DFT results

DFT-PBE predicts that a (110) slab of AlTa (P4/mmm) (6.0-Å-thick slab) (remark: doubtful: it includes the strain energy of another functional's geometry) has an E_surf of 2.06 J/m². SevenNet-l3i5 (machine-learned potential) predicts that the (100) surface of Zr2Ti3N5 (C2/m) (13.5 Å film) has an E_surf of 2.40 J/m². DFT-PBE predicts that a (110) slab of Pb2S3Sn (I4/mmm) (6.0-Å-thick slab) has an E_surf of 0.08 J/m². DFT-r2SCAN gives the (001) surface of pyrite-type PtP2 (Pa-3) (5.7 Å film) an E_surf of 1.33 J/m². SevenNet-0 (machine-learned potential) predicts that the (001) surface of Ru2Rh (C2/m) (18.4 Å film) has an E_surf of 2.30 J/m². MEAM (force field) gives a (100) slab of CoFeNi (I4mm) (4.9-Å-thick slab) an E_surf of 2.12 J/m². revPBE gives the (110) surface of cubic BAs (F-43m) (11.8 Å film) (remark: doubtful: it includes the strain energy of another functional's geometry) an E_surf of 1.34 J/m². DFT-PBE gives a (11-20) slab of CoFeSi4 (R-3m) (7.6-Å-thick slab) (remark: doubtful) an E_surf of 1.60 J/m². PET-MAD-S 1.6 (machine-learned potential) gives a (11-20) slab of AsO6PbSb (P312) (7.8-Å-thick slab) an E_surf of 0.97 J/m². PET-MAD-S 1.6 (machine-learned potential) gives the (11-20) surface of CaMgSi (P-6m2) (11.4 Å film) an E_surf of 1.06 J/m². DFT (LDA) gives the (0001) surface of corundum-type In2O3 (R-3c) (7.3 Å film) an E_surf of 1.37 J/m². DFT-r2SCAN predicts that a (001) slab of Ga3Os (P42/mnm) (10.1-Å-thick slab) (remark: doubtful: it includes the strain energy of another functional's geometry) has an E_surf of 2.08 J/m². DFT-PBEsol predicts that a (110) slab of AgCuPtZn (Pmm2) (6.7-Å-thick slab) has an E_surf of 1.29 J/m². DFT-PBEsol gives a (111) slab of δ-H2Ti (Fm-3m) (23.0-Å-thick slab) (remark: doubtful: it includes the strain energy of another functional's geometry) an E_surf of 1.58 J/m². DFT (LDA) predicts that the (010) surface of Ga6PAs5 (Cm) (12.1 Å film) (remark: doubtful: it includes the strain energy of another functional's geometry) has an E_surf of 0.81 J/m². DFT (LDA) predicts that the (0001) surface of α-Ga2O3 (R-3c) (4.5 Å film) (remark: doubtful: it includes the strain energy of another functional's geometry) has an E_surf of 1.66 J/m². BLYP predicts that a (111) slab of fcc Ir (8.9-Å-thick slab) (remark: doubtful: it includes the strain energy of another functional's geometry) has an E_surf of 1.48 J/m². DFT-PBE predicts that a (10-10) slab of epsilon-NTa (P-62m) (15.0-Å-thick slab) (remark: doubtful: it includes the strain energy of another functional's geometry) has an E_surf of 3.45 J/m². rigid-ion Morse (force field) predicts that a (11-20) slab of MgO2Zn (R3m) (6.5-Å-thick slab) has an E_surf of 1.28 J/m². DFT-PBE gives the (010) surface of HfTiVN3 (Imm2) (8.7 Å film) an E_surf of 1.26 J/m². optB88-vdW gives a (100) slab of IrNiSi2 (Pmn21) (12.2-Å-thick slab) (remark: doubtful: it includes the strain energy of another functional's geometry) an E_surf of 2.13 J/m². DFT (LDA) gives a (10-10) slab of CaGa2 (P63/mmc) (15.7-Å-thick slab) (remark: doubtful: it includes the strain energy of another functional's geometry) an E_surf of 1.58 J/m². DFT-PBE predicts that a (001) slab of K2SnTe3 (Cmce) (4.4-Å-thick slab) has an E_surf of 0.14 J/m². DFT-PBEsol predicts that the (110) surface of HfSiO4 (I41/amd) (7.0 Å film) has an E_surf of 1.37 J/m².